Computed values

LDA (VWN) run on tetragonal tungsten disilicide (I4/mmm), uniaxial strain ε = +2% along [001] finished: average DOS within approximately ±0.2 eV of the Fermi level = 0.108 states/eV per atom
LAK run on MgO2 (Fm-3m) finished: average DOS within approximately ±0.2 eV of the Fermi level = 1.105 states/eV per atom, mean magnitude of the group velocity on the Fermi surface = 3.870 10⁵ m/s
LAK run on indium monotelluride-II, at p = 1 GPa finished: average DOS within approximately ±0.2 eV of the Fermi level = 0.498 states/eV per atom
DFT-LDA run on vanadium titanium silicide (VTiSi) (F-43m) finished: average DOS within approximately ±0.2 eV of the Fermi level = 1.212 states/eV per atom, mean magnitude of the group velocity on the Fermi surface = 2.851 10⁵ m/s, degree of spin polarisation around E_F = -35.75 %, largest atomic spin magnetic moment = 1.976 μB